Computed values

LiAgCl2 (space group R3m), (11-20) surface, 8.0 Å film
functional: DFT (LDA)
electron affinity χ: 4.1 eV

MgZnSSe (space group No. 156), (11-20) facet, slab thickness = 6.1 Å
functional: PBE+U
electron affinity χ: 3.3 eV

AgBiAsCl (space group No. 160), ultrathin sheet, 1 ML
functional: HSE06@PBE
remark: doubtful
electron affinity χ: 3.4 eV

Na₄H₃F (space group No. 123), (1 1 0) facet, slab thickness = 4.7 Å
functional: HSE06@PBE
electron affinity χ: 0.9 eV

Ga₈Te₃SeS₄, ultrathin sheet
functional: DFT-HSE06
remark: doubtful
electron affinity χ: 3.5 eV

YNbO₄ (space group No. 13), (0 0 1) facet, slab thickness = 5.3 Å
functional: HSE06@PBE
electron affinity χ: 2.4 eV

zinc blende Si₀.₅Ge₀.₅, (1 1 0) facet, slab thickness 9.8 Å, H-passivated
functional: PW91
electron affinity χ: 3.5 eV

Al₂NP (space group No. 160), (11-20) facet, slab thickness = 3.4 Å
functional: DFT-r2SCAN
electron affinity χ: 3.0 eV

ferroelectric orthorhombic HfO₂, (0 1 0) facet, slab thickness = 15.1 Å
functional: HSE06@PBE
electron affinity χ: 2.9 eV
experiment: HfO2 (phase not stated): electron affinity = 2.5 eV

Mg2ClBr3 (space group P2/m), sheet, 1 layer
functional: PBE+D3(BJ)
electron affinity χ: 2.4 eV

AlBN₂ (space group No. 156), (11-20) facet, slab thickness = 8.6 Å
functional: HSEsol
electron affinity χ: 2.1 eV

SrCa3O4 (space group R-3m), (11-20) surface, 3.4 Å film
functional: DFT-PBE
electron affinity χ: 1.2 eV

GaAl2As3 (space group Imm2), (010) surface, 18.3 Å film
functional: SCAN
electron affinity χ: 4.1 eV

InAl₂As₃ (space group No. 156), (11-20) facet, slab thickness = 4.1 Å
functional: DFT-r2SCAN
electron affinity χ: 3.6 eV

GeZrO₄ (space group No. 65), (0 1 0) facet, slab thickness = 13.4 Å
functional: DFT-PBE
electron affinity χ: 6.0 eV

hydrophilite (CaCl₂), (0 1 0) facet, slab thickness = 16.0 Å
functional: DFT-PBEsol
electron affinity χ: 2.6 eV

MgCdZn₂S₄ (space group No. 156), (11-20) facet, slab thickness = 9.8 Å
functional: DFT-r2SCAN
electron affinity χ: 3.4 eV

SnGeSiN₄ (space group No. 11), (0 1 0) facet, slab thickness = 7.9 Å
functional: DFT-PBE
electron affinity χ: 5.5 eV

beta-Si₃N₄ (space group No. 176), (0001) facet, slab thickness = 4.4 Å
functional: HSE06@PBE
electron affinity χ: 4.1 eV
experiment: Si3N4 (amorphous): electron affinity = 2.1 eV

HfSn3O8 (space group Cmmm), (010) surface, 10.3 Å film
functional: HSE06@PBE
electron affinity χ: 5.7 eV

Al₂O₃, (0001)-oriented slab, ca. 13 Å thick, outermost aluminum exchanged for indium
functional: HSE06@PBE
electron affinity χ: 2.1 eV

Pb2SSe (space group P3m1), (11-20) surface, 5.0 Å film
functional: DFT-r2SCAN
electron affinity χ: 2.6 eV

YScAlN₃ (space group No. 156), (11-20) facet, slab thickness = 6.4 Å
functional: DFT-PBEsol
electron affinity χ: 2.1 eV

thenardite (Na₂SO₄) (space group No. 70), (0 1 0) facet, slab thickness = 4.9 Å
functional: rSCAN
electron affinity χ: 1.5 eV